Computed values

monoclinic ZrO2 (space group P21/c), Cl on O's site, charge +2, spin 1/2, on the O site with 3 Zr at a mean 2.09 Å, about C1 symmetry, nucleus: Zr with 6 O at 2.02 to 2.33 Å and 1 Cl at 2.45 Å, 2.33 Å from the atom with the most spin by HSE06 (remark: this charge is never the stable one; the isotropic part is numerically unsure by about 3 MHz; the isotropic part lacks core polarization) -> principal ⁹¹Zr hyperfine value (smallest in size) 4.91 MHz, principal ⁹¹Zr hyperfine value (middle in size) 6.75 MHz, principal ⁹¹Zr hyperfine value (largest in size) 8.10 MHz